Simulation summary

Formula; Symmetry; Case; Functional; Result
Co₂Pt₂PdNi; P4mm; ε_biax = +1.5% in the (001) plane, all other strains zero; EAM (force field); "elastic strain energy 7.737 meV per atom; mean in-plane stress (negative in compression) 6.246 GPa"
RbMg₄Sb₃; P4/mmm; -; DFT (PBEsol); ΔE_f -0.47 eV atom⁻¹
LaZrN₂; R-3m; under biaxial strain of +2.25% in the (0001) plane; DFT (PBEsol); "density of electronic states g(E) within roughly 0.2 eV on either side of the Fermi level 0.264 states/eV per atom; average Fermi velocity 7.510 10⁵ m/s; elastic strain energy 13.73 meV per atom; mean in-plane stress (negative in compression) 6.770 GPa"
Ti7Mo6; R-3m; on the lattice of Ti7Cr6; r2SCAN meta-GGA; "mean NN distance 2.499 angstrom; avg. NN distance at the Mo site (12 neighbors) 2.679 angstrom"